{"formula": "Hf2Au8Zn", "sg": "Immm, #71", "xc": "mBEEF", "theoretical bandgap [eV]": 0.0}
{"formula": "ordered Ge2.5Si4.5C", "sg": "Pmm2, #25", "case": "neutral Ge-site vacancy (V_{Ge}) (next to 2 C and 2 Si), 32-atom host supercell, chemical potentials taken from the elemental phases", "xc": "HSE06", "remark": "doubtful: it includes the strain energy of another functional's geometry", "ΔEf [eV]": 3.1}
{"formula": "Ta2W3S10", "sg": "Cm, #8", "case": "two-dimensional (2D) nanosheet, 1 monolayer", "xc": "r2SCAN+D3(BJ)", "E_vac − EF [eV]": 5.9}
{"formula": "CaCuAs(10-10)", "sg": "P-62m, #189", "case": "d_slab = 17.5 Å", "xc": "r2SCAN+D4", "remark": "doubtful", "E_vac − EF [eV]": 2.4}
{"formula": "AgNbSeS2", "sg": "Cmc21, #36", "xc": "LDA", "remark": "doubtful: it includes the strain energy of another functional's geometry", "formation enthalpy [eV/atom]": -0.8}
{"formula": "Sc2STe2", "sg": "Cm, #8", "case": "two-dimensional (2D) nanosheet, 2-layer stack", "xc": "r2SCAN+rVV10", "remark": "doubtful", "ionisation energy [eV]": 5.3}
{"formula": "W5Mo4", "sg": "C2/m", "case": "(100) surface, 4.7 Å film", "xc": "r²SCAN", "specific surface energy [J/m2]": 4.0}
{"formula": "CaPdNiAl5(100)", "sg": "Imm2, #44", "case": "d_slab = 9.8 Å", "xc": "HSE06", "E_vac − EF [eV]": 4.1}
{"formula": "WTiO4", "sg": "P21212", "xc": "r²SCAN", "DOS within ~0.4 eV of EF [states/eV per atom]": 0.563}
{"formula": "ordered Cd0.125Zn0.875O", "sg": "Pmm2, #25", "xc": "GW (G0W0 from HSE06)", "theoretical maximum bandgap in the neighbourhood of the Fermi energy [eV]": 2.482, "theoretical gap between the highest occupied and lowest unoccupied levels [eV]": 2.482}
{"formula": "HfGeO4(010)", "sg": "P21212, #18", "case": "d_slab = 10.0 Å", "xc": "HSE06", "ionisation energy [eV]": 7.6}
{"formula": "L10 NiPt", "sg": "P4/mmm", "case": "Si substituting for Pt, 1 in 16", "xc": "PBEsol", "substitutional energy [eV]": -1.4}